We ran r²SCAN+rVV10 on the (001) surface of Zn3WO6 [I-42m] and found that its ionization potential (semilocal DFT) is 9.88 eV and its electron affinity Eea calculated with a semilocal XC functional is 7.59 eV. When the (110) facet of roquesite (copper indium sulfide) is calculated with r²SCAN, the γ_surf is 0.52 J/m². We ran r²SCAN on cubic MgMnIrSn [No. 216] and found that its V/N is 16.5 Å3/atom. We ran r²SCAN on a rhombohedral ordered ZrW₁.₂₅Mo₀.₇₅(112̄6) slab [No. 166] and found that its γ_surf is 2.96 J/m². When rhombohedral AcPaHf₂N₄ [No. 166] is calculated with r²SCAN, the ΔEf is -1.69 eV/atom. When trigonal Li₁₁Ga₄C₂₄ [No. 164] is calculated with r²SCAN+rVV10, the V/N is 10.4 Å3/atom. We ran HSE on CoSbS3 [Pnma] and found that its computed band-gap energy is 1.05 eV. When a trigonal Ba₃HgMn₂(SO₄)₆(101̄1) slab [No. 149] is calculated with r²SCAN+U (remark: may be polar), the γ_surf is 0.52 J/m². We ran r²SCAN on CaBe2Ge2-type TbIr₂Si₂ and found that its mass density is 12.00 g/cm^3, its energy above the convex hull of competing phases is 29 meV per atom and its density of states at the Fermi level is 0.44 per eV per atom. When BaCu2TiS4 [Ama2] is calculated with r²SCAN+rVV10, the V/N is 21.7 Å3/atom. We ran HSE06+D3 on CdInPS [R3m] and found that its computed minimum direct band gap is 1.68 eV, its computed Eg (with SOC) is 1.64 eV, its mass density is 4.89 g/cm^3 and its energy above the convex hull of competing phases is 14 meV per atom. We ran r²SCAN on monoclinic Nb₄CoGa [No. 6] and found that its average energy of a set of vacancies is 2.31 eV. When ZrCuHg [Pnma] is calculated with r²SCAN, the mass density is 10.89 g/cm^3, the energy above the convex hull of competing phases is 141 meV per atom, the atomization energy per atom is 3.41 eV/atom and the density of states at the Fermi level is 0.70 per eV per atom. When SrNi7Al8 [R3m] (compare: mixture) is calculated with RPBE, the RPBE equilibrium volume is 15.11 Å3/atom and the E_form (GGA-RPBE) is -0.543 eV/atom. When monoclinic Rb₅Ti₄O₆F₉ [No. 15] is calculated with HSE, the magnetic moment per atom is 0.00 μB/atom. When cubic MoSeCl [No. 216] is calculated with r²SCAN, the computed minimum direct band gap is 0.99 eV and the computed Eg (with SOC) is 0.92 eV.